Simulation summary

Q: What does rev-vdW-DF2 give for SiClF3 adspecies on the Si termination of TaSi2(10-12)?
A: The intramolecular F–Si bond length of the adsorbed species is 1.58 Å and the intramolecular Si–Cl bond length of the adsorbed species is 2.01 Å.

Q: What does rev-vdW-DF2 give for adsorbed SiF3I on Si-terminated C54-TiSi2(111)?
A: The intramolecular F–Si bond length of the adsorbed species is 1.58 Å and the intramolecular Si–I bond length of the adsorbed species is 2.40 Å.

Q: What does rev-vdW-DF2 give for SiF2I2* on Ni/Si-terminated NiSi(111)?
A: The intramolecular F–Si bond length of the adsorbed species is 1.59 Å and the longest Si–I bond in the adsorbed species is 2.46 Å.